First-principles data

| Formula | Space group | System | Theory | Result |
|---|---|---|---|---|
| trigonal ordered MoSe0.25Te1.75 | P3m1 | neutral Te-site vacancy (site 6 of 7), 36-atom cell | rev-vdW-DF2 | computed gap between filled and empty levels 0.000 eV |
| beta-Ag2Te | P2_1/c | (010) facet, 9.1 Å film | DFT (PBE) | surface energy 0.1 J/m² |
| triclinic Ge1 Lu1 O7 Sc1 Si1 | P1 | - | r2SCAN meta-GGA | formation energy -3.2 eV per atom |
| monoclinic S1 Se1 Sn1 | C2/m | 2D sheet, 1 layer | rev-vdW-DF2 | ionization potential 6.3 eV |